Computed values

At the rev-vdW-DF2 with HSE06 band edges level, a La_Nb center in ferroelectric LiNbO3 (with the pure elements as reservoirs) (remark: not converged with the cell's size; not checked against measurements) shows a formation energy with Fermi level in mid gap of 2.09 eV and a most stable charge with Fermi level in mid gap of -2 e. According to rev-vdW-DF2 with HSE06 band edges, a C_i center in diamond-cubic Ge (with the pure elements as reservoirs) (remark: an unsure finite-size correction; a lower state may be missing; not checked against measurements) has a formation energy with Fermi level in mid gap of 4.58 eV and a most stable charge with Fermi level in mid gap of 0.00 e. At the rev-vdW-DF2 with HSE06 band edges level, Ta on Sb's site in rhombohedral Sb2Te3 [R-3m] (with the pure elements as reservoirs) (remark: an unsure finite-size correction; not checked against measurements) shows a formation energy with Fermi level in mid gap of 0.47 eV and a most stable charge with Fermi level in mid gap of 2 e. According to DFT-HSE06, a W_Ga center in wurtzite GaN (with the pure elements as reservoirs) (remark: a hybrid suits this metal reservoir poorly; not checked against measurements) has a formation energy with Fermi level in mid gap of 2.29 eV, a most stable charge with Fermi level in mid gap of 2 e, a formation energy with Fermi level at valence band top (charge +3) of -2.38 eV, a formation energy with Fermi level at valence band top (charge +2) of -0.92 eV and a formation energy with Fermi level at valence band top (charge +1) of 1.00 eV. According to DFT-HSE06, a Cd_In center in ZnInGaO4 [R3m] (with the pure elements as reservoirs) (remark: not checked against measurements) has a formation energy with Fermi level in mid gap of 2.71 eV, a most stable charge with Fermi level in mid gap of -1 e, a formation energy with Fermi level at valence band top (charge +1) of 3.23 eV, a formation energy with Fermi level at valence band top (charge 0) of 3.56 eV and a formation energy with Fermi level at valence band top (charge -1) of 4.23 eV. According to DFT-HSE06, an In_Si center in alpha-Si3N4 (on the 6c site with 4 N neighbours at a mean 1.74 Å, with the pure elements as reservoirs) (remark: not checked against measurements) has a formation energy with Fermi level in mid gap of 4.07 eV, a most stable charge with Fermi level in mid gap of -1 e, a formation energy with Fermi level at valence band top (charge +1) of 5.76 eV, a formation energy with Fermi level at valence band top (charge -1) of 7.14 eV and a formation energy with Fermi level at valence band top (charge -3) of 18.52 eV. According to r2SCAN with HSE06 band edges, an Y_Zn center in ordered inverse spinel Zn2SnO4 [P4122] (on the 4c site with 4 O neighbours at a mean 1.99 Å, with the pure elements as reservoirs) (remark: not checked against measurements) has a formation energy with Fermi level in mid gap of -5.55 eV and a most stable charge with Fermi level in mid gap of 1 e. At the rev-vdW-DF2 with HSE06 band edges level, a Cr_i center in B4C [Cm] (with the pure elements as reservoirs) (remark: a lower state may be missing; not checked against measurements) shows a formation energy with Fermi level in mid gap of 4.33 eV and a most stable charge with Fermi level in mid gap of 0.00 e. According to rev-vdW-DF2 with HSE06 band edges, a Li_Zr center in ferroelectric orthorhombic ZrO2 (with the pure elements as reservoirs) (remark: not checked against measurements) has a formation energy with Fermi level in mid gap of 6.13 eV and a most stable charge with Fermi level in mid gap of -3 e. According to r2SCAN with HSE06 band edges, Si on Ga's site in zinc-blende GaAs [F-43m] (with the pure elements as reservoirs) (remark: not checked against measurements) has a formation energy with Fermi level in mid gap of 1.01 eV and a most stable charge with Fermi level in mid gap of 1 e. According to DFT-HSE06, As on O's site in tetragonal BaTiO3 [P4mm] (on the 1b site with 2 Ti neighbours at a mean 2.05 Å, with the pure elements as reservoirs) (remark: the perfect host is probably unstable at 0 K; not checked against measurements) has a formation energy with Fermi level in mid gap of 6.01 eV, a most stable charge with Fermi level in mid gap of 3 e, a formation energy with Fermi level at valence band top (charge +3) of 0.96 eV, a formation energy with Fermi level at valence band top (charge +1) of 5.87 eV and a formation energy with Fermi level at valence band top (charge -1) of 10.80 eV. According to DFT-HSE06, a Pd_i center in β-Ga2O3 [C2/m] (with the pure elements as reservoirs) (remark: a lower state may be missing; a hybrid suits this metal reservoir poorly; not checked against measurements) has a formation energy with Fermi level in mid gap of 3.49 eV, a most stable charge with Fermi level in mid gap of 1 e, a formation energy with Fermi level at valence band top (charge +4) of -3.06 eV, a formation energy with Fermi level at valence band top (charge +2) of -0.71 eV, a formation energy with Fermi level at valence band top (charge +1) of 1.38 eV and a formation energy with Fermi level at valence band top (charge 0) of 4.18 eV. According to DFT-HSE06, a B_O center in rock-salt MgO (with the pure elements as reservoirs) (remark: not checked against measurements) has a formation energy with Fermi level in mid gap of 10.47 eV, a most stable charge with Fermi level in mid gap of 3 e, a formation energy with Fermi level at valence band top (charge +4) of -0.98 eV, a formation energy with Fermi level at valence band top (charge +3) of 0.66 eV, a formation energy with Fermi level at valence band top (charge 0) of 11.10 eV and a formation energy with Fermi level at valence band top (charge -1) of 15.96 eV. At the r2SCAN with HSE06 band edges level, an Ar_i center in beta-SiC (with the pure elements as reservoirs) (remark: a lower state may be missing; not checked against measurements) shows a formation energy with Fermi level in mid gap of 13.83 eV and a most stable charge with Fermi level in mid gap of 2 e. According to r2SCAN+rVV10 with HSE06 band edges, La on Mo's site in 2H-MoSe2 [P63/mmc] (with the pure elements as reservoirs) (remark: not checked against measurements) has a formation energy with Fermi level in mid gap of 0.93 eV and a most stable charge with Fermi level in mid gap of -1 e. According to DFT-HSE06, a Cl_As center in CuAu-ordered GaAlAs2 (an ordered alloy, with the pure elements as reservoirs) (remark: not checked against measurements) has a formation energy with Fermi level in mid gap of 0.94 eV, a most stable charge with Fermi level in mid gap of 2 e, a formation energy with Fermi level at valence band top (charge +2) of -0.91 eV and a formation energy with Fermi level at valence band top (charge 0) of 1.62 eV. According to DFT-HSE06, P on C's site in C [Fd-3m] (with the pure elements as reservoirs) (remark: not checked against measurements) has a formation energy with Fermi level in mid gap of 4.86 eV, a most stable charge with Fermi level in mid gap of 1 e, a formation energy with Fermi level at valence band top (charge +1) of 2.21 eV and a formation energy with Fermi level at valence band top (charge 0) of 6.87 eV. At the r2SCAN+rVV10 with HSE06 band edges level, a Na_Ge center in α-GeSe (with the pure elements as reservoirs) (remark: not checked against measurements) shows a formation energy with Fermi level in mid gap of -1.77 eV and a most stable charge with Fermi level in mid gap of -1 e. At the rev-vdW-DF2 with HSE06 band edges level, Er on W's site in 2H-WSe2 [P63/mmc] (with the pure elements as reservoirs) (remark: the guest's 4f shell is frozen; not checked against measurements) shows a formation energy with Fermi level in mid gap of -0.37 eV and a most stable charge with Fermi level in mid gap of -1 e. At the r2SCAN+rVV10 with HSE06 band edges level, interstitial Ti in 3R-MoS2 [R3m] (with the pure elements as reservoirs) (remark: a lower state may be missing; not checked against measurements) shows a formation energy with Fermi level in mid gap of -0.02 eV and a most stable charge with Fermi level in mid gap of 2 e. At the rev-vdW-DF2 with HSE06 band edges level, Hf on Ge's site in alpha-GeTe [R3m] (with the pure elements as reservoirs) (remark: not checked against measurements) shows a formation energy with Fermi level in mid gap of -0.56 eV and a most stable charge with Fermi level in mid gap of 2 e. According to r2SCAN+rVV10 with HSE06 band edges, a C_As center in zinc-blende InAs (with the pure elements as reservoirs) (remark: not checked against measurements) has a formation energy with Fermi level in mid gap of 3.44 eV and a most stable charge with Fermi level in mid gap of -1 e. At the DFT-HSE06 level, a H_O center in WO3 [P21/c] (on the 4e site with 2 W neighbours at a mean 1.91 Å, with the pure elements as reservoirs) (remark: a lower state may be missing; not checked against measurements) shows a formation energy with Fermi level in mid gap of 2.12 eV, a most stable charge with Fermi level in mid gap of 1 e, a formation energy with Fermi level at valence band top (charge +1) of 0.56 eV and a formation energy with Fermi level at valence band top (charge 0) of 3.39 eV. According to r2SCAN+rVV10 with HSE06 band edges, a Zn_i center in alpha-SnO (with the pure elements as reservoirs) (remark: an unsure finite-size correction; a lower state may be missing; not checked against measurements) has a formation energy with Fermi level in mid gap of 2.32 eV and a most stable charge with Fermi level in mid gap of 2 e.